Calculated properties

[PET-OMat-S (machine-learned potential)] Mn₃Ba₂Sb₂O₂ (I4/mmm) (remark: doubtful: it relaxed to a cell whose proportions differ from the given one's by over 8%; without LO-TO splitting): maximum zone-center phonon frequency (no LO-TO splitting) = 306 1/cm
[DFT (PBEsol)] GeSiO4 (I41md), +3% biaxial strain in the (001) plane, other dimensions held (remark: without LO-TO splitting): maximum zone-center phonon frequency (no LO-TO splitting) = 809 1/cm
[DFT (PBEsol)] lanthanum manganese palladium phosphide La₂MnPd₃P₄ (P4̄m2) (remark: not the ground state; without LO-TO splitting): maximum zone-center phonon frequency (no LO-TO splitting) = 322 1/cm
[PET-OMat-S (machine-learned potential)] Co-Pt-Ni compound Co₂Pt₃Ni₃ (Pm) (remark: without LO-TO splitting): maximum zone-center phonon frequency (no LO-TO splitting) = 237 1/cm
[PET-OMat-S (machine-learned potential)] Nb2MnCu9 (P4/mmm) (remark: not the ground state; without LO-TO splitting): maximum zone-center phonon frequency (no LO-TO splitting) = 226 1/cm
[PET-MAD-S 1.6 (machine-learned potential)] Cu4Si2TeSe5 (Cm) (remark: without LO-TO splitting): maximum zone-center phonon frequency (no LO-TO splitting) = 427 1/cm
[MACE-MPA-0 (machine-learned potential)] In₆N₃P₂As (Pmm2) (remark: without LO-TO splitting): maximum zone-center phonon frequency (no LO-TO splitting) = 343 1/cm
[MACE-MPA-0 (machine-learned potential)] Ba5P2OSe (P4/mmm) (remark: without LO-TO splitting): maximum zone-center phonon frequency (no LO-TO splitting) = 279 1/cm